Pt5Al3 (space group Pbam), -2.4% biaxial strain in the (001) plane by DFT-PBE → average DOS within approximately ±0.4 eV of the Fermi level 0.287 states/eV per atom
ordered In0.5Al0.5Sb (space group Cm, no. 8) by WC → average DOS within approximately ±0.4 eV of the Fermi level 0.535 states/eV per atom
PdSe (palladium(II) selenide) (space group P42/m, no. 84) by DFT-PBE (remark: doubtful) → average DOS within approximately ±0.4 eV of the Fermi level 0.253 states/eV per atom
Co4Ag3Al7 (space group P3m1, no. 156) by DFT-PBEsol → average DOS within approximately ±0.4 eV of the Fermi level 0.655 states/eV per atom, spin polarisation near the Fermi level -33.79 %, maximum site-projected spin moment 1.154 μ_B
CaMg4Ta (space group P-6m2, no. 187) by DFT-PBE → average DOS within approximately ±0.4 eV of the Fermi level 0.841 states/eV per atom
ordered Nb0.5Ta0.5N (space group P-6m2, no. 187) by DFT-PBEsol → average DOS within approximately ±0.4 eV of the Fermi level 0.195 states/eV per atom
W2MoReS8 (space group Cm, no. 8), +2% biaxial strain in the (100) plane by GFN1-xTB (tight binding) → average DOS within approximately ±0.4 eV of the Fermi level 0.218 states/eV per atom
Li7Sn2 (space group Cmmm, no. 65), +0.5% uniaxial strain along [010] by DFT-PBEsol → average DOS within approximately ±0.4 eV of the Fermi level 0.168 states/eV per atom, strain energy per atom 0.017 meV per atom, σ_uniaxial (tensile > 0) 0.303 GPa
Co2RuO4 (space group Imma, no. 74), -2% uniaxial strain along [010] by DFT-PBE → average DOS within approximately ±0.4 eV of the Fermi level 0.558 states/eV per atom, spin polarisation near the Fermi level -13.96 %, maximum site-projected spin moment 2.148 μ_B, strain energy per atom 2.626 meV per atom, σ_uniaxial (tensile > 0) -4.089 GPa
TiNb3Co8 (space group P-4m2, no. 115), -1.5% biaxial strain in the (001) plane by PBE+rVV10L → average DOS within approximately ±0.4 eV of the Fermi level 1.530 states/eV per atom, spin polarisation near the Fermi level -7.98 %, maximum site-projected spin moment 0.316 μ_B
CoNi3Si8 (space group Cmmm, no. 65), +3% uniaxial strain along [001] by vdW-DF → average DOS within approximately ±0.4 eV of the Fermi level 0.221 states/eV per atom
Fe2Si5 (space group P4/mmm, no. 123), +3% biaxial strain in the (001) plane by DFT-PBE → average DOS within approximately ±0.4 eV of the Fermi level 0.476 states/eV per atom, strain energy per atom 23.48 meV per atom, mean biaxial stress (tension positive) 8.964 GPa